Ba1 Cd1 F1 Sb1 (No. 129) | HSEsol | electronic permittivity: 7.89 | lowest optical vibration at Γ: 56 cm⁻¹ | highest vibration at Γ, with the longitudinal shift: 311 cm⁻¹
Mg1 O6 Ta2 (No. 60) | HSE | electronic permittivity: 3.97 | lowest optical vibration at Γ: 61 cm⁻¹ | highest vibration at Γ, with the longitudinal shift: 925 cm⁻¹
In1 K2 Na1 P2 (No. 72) | HSE | electronic permittivity: 5.76 | lowest optical vibration at Γ: 69 cm⁻¹ | highest vibration at Γ, with the longitudinal shift: 292 cm⁻¹
Zn2SnS4 (I-42m) | r2SCANh | electronic permittivity: 5.34 | lowest optical vibration at Γ: 98 cm⁻¹ | highest vibration at Γ, with the longitudinal shift: 384 cm⁻¹
Cd1 Cu1 Ga1 S3 (No. 20) | HSE | electronic permittivity: 5.89 | lowest optical vibration at Γ: 60 cm⁻¹ | highest vibration at Γ, with the longitudinal shift: 372 cm⁻¹
Cu2 Mg1 S2 Se2 Si1 (No. 5) | r²SCAN | electronic permittivity: 6.59 | lowest optical vibration at Γ: 73 cm⁻¹ | highest vibration at Γ, with the longitudinal shift: 514 cm⁻¹ | polar coupling factor 1/ε∞ − 1/ε0: 0.0376
Cu1 O2 Rb1 (No. 63) | r2SCANh | electronic permittivity: 3.44 | lowest optical vibration at Γ: 71 cm⁻¹ | highest vibration at Γ, with the longitudinal shift: 739 cm⁻¹
O4 Ta1 Tl3 (No. 44) | r²SCAN | electronic permittivity: 4.59 | lowest optical vibration at Γ: 24 cm⁻¹ | highest vibration at Γ, with the longitudinal shift: 848 cm⁻¹
Co1 Cs2 O4 Si1 (No. 36) | HSE06, on the structure from r2SCAN+U | electronic permittivity: 2.88
ordered AlSb₀.₂₅As₀.₇₅ (No. 215) | HSEsol | electronic permittivity: 8.77 | lowest optical vibration at Γ: 87 cm⁻¹ | highest vibration at Γ, with the longitudinal shift: 398 cm⁻¹
YInTe2 (R-3m) | HSE | electronic permittivity: 9.48 | lowest optical vibration at Γ: 49 cm⁻¹ | highest vibration at Γ, with the longitudinal shift: 194 cm⁻¹
wurtzite ZnO | B3LYP | electronic permittivity: 3.83 | lowest optical vibration at Γ: 102 cm⁻¹ | highest vibration at Γ, with the longitudinal shift: 569 cm⁻¹; vs lab value: electronic permittivity 3.75 (wurtzite)